Within r2SCAN shifted to the HSE06 gap, GeSiO4 [P3_121] is found to have an ordinary index n_o at 589 nm (E ⊥ c) of 1.60 and a refractive index at 589 nm for light polarized along c of 1.61.